* anatase TiO2 supercell of 16 formula units with 1 Ti replaced by Mg and 2 H added interstitially, most stable of the configurations tested, unstressed, P1 space group: r²SCAN+rVV10 (remark: not checked against measurements) min. lattice const. 3.775 Å, intermediate lattice parameter 3.779 Å, largest lattice constant 9.568 Å, Vf.u. 34.12 Å3, largest deviation of an atom from its ideal position 0.50 Å
* symmetrical Σ = 9 [1-10] (114) tilt boundary in f.c.c. Ag: LAK + Landauer transport (remark: the same calculation in r2SCAN missed its lab check; a lower structure may exist; may depend on the cell's size) ASR (area-specific resistance) 0.102 fΩ m², ⟨R⟩, average electron reflection probability 8.18 %, ballistic Landauer conductance per unit area 0.7993 ×10¹⁵ S/m²